Computed values

reaction Rh(CH2CHCHCH2)(Cp)* → Rh(CH2CHCCH2)(Cp)* + H* on Rh(111) by r²SCAN+rVV10//rev-vdW-DF2 (remark: the same calculation in rev-vdW-DF2 missed its lab check; the slab's lower magnetic state isn't used) -> reaction barrier measured from the adsorbed reactant 0.60 eV, apparent activation energy relative to the gas-phase reactant -2.69 eV
gaseous TeF3⁺, singlet, cation of: tellurium trifluoride by ωB97X-D3(BJ) -> Te–F interatomic distance (central atom to ligand) 1.812 Å, fluorine–tellurium–fluorine angle 95 degrees
gas-phase reaction Ni(EtCp)2 → Ni(cyclo[C(CH2)CHCHCHCH])(EtCp) + CH3 by PBE0-D3(BJ) (remark: not checked against measurements) -> ΔH_rxn at 298 K 290.2 kJ mol⁻¹, ΔS at 298 K and 1 bar 161 J/(mol K)
HfRh3 (Pm-3m) by PBEsol + Boltzmann transport with electron-phonon scattering (remark: the same calculation in r2SCAN missed its lab check on Hall coefficients for a constant mean free path) -> weak-field ordinary Hall coefficient at 295 K 2.71 ×10⁻¹⁰ m³/C, μ_Hall (T = 295 K, e-ph scattering only) 24 cm2/V·s
polar orthorhombic Hf0.5Zr0.5O2 (space group Pca2₁), (001)-oriented film at -3% epitaxial strain, biaxial, one Hf16Zr16O64 special quasirandom structure, uniform switching through the t-phase by HSE06 on r²SCAN+rVV10 geometries (remark: not checked against measurements) -> ferroelectric switching energy barrier 61.7 meV per formula unit
C (No. 227), C self-interstitial, most stable configuration of each charge state by hybrid DFT (HSE06) -> relaxation volume for q = -1, E_F at the VBM 10.7 Å3, charge-state -1 relaxation volume, Fermi level pinned to the conduction band edge 9.8 Å3, min. slope of formation energy vs. (001) biaxial tensile strain across orientational variants of the defect, q = -1, E_F = VBM -852 meV/%, (dE_f/dε_∥)_max over orientations, (001) biaxial strain, tension positive, q = -1, E_F = E_VBM -138 meV/%, rate of change of the formation energy with uniaxial-stress tensile strain along [110], q = -1, Fermi energy at the valence band edge, lowest value over orientations -422 meV/%, max. dE_f/dε over orientations (uniaxial stress ∥ [110], tensile ε > 0, q = -1, E_F = E_VBM) -68 meV/%
gas-phase ligand exchange between TiI4 and SiH(CH3)3 to form TiHI3 and SiI(CH3)3 by ωB97X-D3(BJ) -> activation entropy at 298 K and 1 bar relative to the separated reactants on the singlet surface -166.6 J/(mol K), ΔZPVE from the separated reactants to the singlet TS 2.9 kJ mol⁻¹
a-InGaZnO (In:Ga:Zn = 1:1:4), O atom (bonded to 1 Ga and 3 Zn; 3.77 Å from the defect) at interstitial H (charge -1; as H on metal; nearest metals Zn at 1.7 Å, Zn at 1.8 Å, Zn at 2.2 Å, Zn at 2.7 Å and Zn at 2.9 Å) by DFT (r2SCAN) (remark: such values missed their lab check; a learned potential made the glass; usually not the lowest form at this charge) -> ¹⁷O quadrupolar coupling constant C_Q -2.73 MHz, quadrupole asymmetry parameter η 0.64